Y₂Ni₃Sn₅ in Cmc2₁ was studied in r²SCAN, where its ⟨V_Bader⟩(Y) equals 15.9 Å³, its ⟨V_Bader⟩(Ni) equals 16.6 Å³ and its ⟨V_Bader⟩(Sn) equals 23.7 Å³.